Calculated properties

RPBE + dilute-defect thermodynamics gives Ru₂Si (ruthenium silicide) (Pnma) (Si excess of 0.2 at.%) (remark: the same calculation in r2SCAN missed its lab check on diffusion in compounds; a lower path may exist) an effective activation energy at 300 °C of diffusion by the Ru antisite-vacancy pair, formation plus migration (along b) of 8.06 eV, an effective activation energy at 300 °C of diffusion by the Si antisite-vacancy pair, formation plus migration (along b) of 1.99 eV, an effective activation energy at 300 °C of diffusion by the divacancy, formation plus migration (along b) of 5.44 eV and an effective activation energy at 300 °C of diffusion by the Si interstitial, formation plus migration (along b) of 2.89 eV.